{"compound": "zinc blende AlN co-doped with 8.33% Sr and 8.33% Ti on the cation sites", "system": "zero pressure, one Al₄₀Sr₄Ti₄N₄₈ SQS", "method": "r2SCAN+rVV10", "average AIM (Bader) charge of Al [e]": 2.48, "average AIM (Bader) charge of Ti [e]": 2.02, "average AIM (Bader) charge of Sr [e]": 1.41, "average AIM (Bader) charge of N [e]": -2.36}
{"compound": "Al,Ta-codoped polar orthorhombic HfO₂ (Pca2₁) with 6.25% Al and 6.25% Ta on the cation sites", "system": "in-plane lattice fixed to the polar phase's (001) plane at +2% biaxial strain, most stable orientation of this phase, one Hf₂₈Al₂Ta₂O₆₄ special quasirandom structure", "method": "r2SCAN+rVV10", "average AIM (Bader) charge of Al [e]": 2.60, "average AIM (Bader) charge of Hf [e]": 2.73, "average AIM (Bader) charge of Ta [e]": 3.04, "average AIM (Bader) charge of O [e]": -1.37}
{"compound": "layered hexagonal (held flat) Al0.67Sc0.33N with As on 2.08% of the anion sites", "system": "stress-free, one quasi-random Al32Sc16N47As cell", "method": "r2SCAN+rVV10", "average AIM (Bader) charge of Al [e]": 2.50, "average AIM (Bader) charge of Sc [e]": 1.88, "average AIM (Bader) charge of N [e]": -2.30, "average AIM (Bader) charge of As [e]": -2.11}
{"compound": "Zn/O co-doped AlN (4.17% Zn on metal sites, 4.17% O on anion sites) constrained to the flat-layered hexagonal geometry", "system": "zero pressure, one Al₄₆Zn₂N₄₆O₂ SQS", "method": "r2SCAN+rVV10", "average AIM (Bader) charge of Al [e]": 2.53, "average AIM (Bader) charge of Zn [e]": 1.19, "average AIM (Bader) charge of N [e]": -2.51, "average AIM (Bader) charge of O [e]": -1.73}
{"compound": "Al/H co-substituted polar orthorhombic HfO₂, Al at 3.12% of the cation sublattice and H at 1.56% of the anion sublattice", "system": "zero pressure, one Hf₃₁AlO₆₃H SQS", "method": "r2SCAN+rVV10", "average AIM (Bader) charge of Al [e]": 2.60, "average AIM (Bader) charge of Hf [e]": 2.73, "average AIM (Bader) charge of O [e]": -1.37, "average AIM (Bader) charge of H [e]": -0.61}
{"compound": "Ti/C co-doped AlN (2.08% Ti on metal sites, 2.08% C on anion sites) constrained to the flat-layered hexagonal geometry", "system": "zero pressure, one Al₄₇TiCN₄₇ SQS", "method": "r2SCAN+rVV10", "average AIM (Bader) charge of Al [e]": 2.53, "average AIM (Bader) charge of Ti [e]": 2.02, "average AIM (Bader) charge of N [e]": -2.51, "average AIM (Bader) charge of C [e]": -2.83}
{"compound": "Zn/Si co-doped rocksalt Al₀.₆₇Sc₀.₃₃N with 8.33% Zn and 8.33% Si on the cation sites", "system": "zero pressure, one Al₂₄Sc₁₆Si₄Zn₄N₄₈ SQS", "method": "r2SCAN+rVV10", "average AIM (Bader) charge of Al [e]": 2.52, "average AIM (Bader) charge of Sc [e]": 1.89, "average AIM (Bader) charge of Zn [e]": 1.14, "average AIM (Bader) charge of Si [e]": 3.06, "average AIM (Bader) charge of N [e]": -2.24}
{"compound": "Ca/Sn co-doped rocksalt AlN with 4.17% Ca and 4.17% Sn on the cation sites", "system": "zero pressure, one Al₄₄Ca₂Sn₂N₄₈ SQS", "method": "r2SCAN+rVV10", "average AIM (Bader) charge of Al [e]": 2.54, "average AIM (Bader) charge of Sn [e]": 2.28, "average AIM (Bader) charge of Ca [e]": 1.37, "average AIM (Bader) charge of N [e]": -2.48}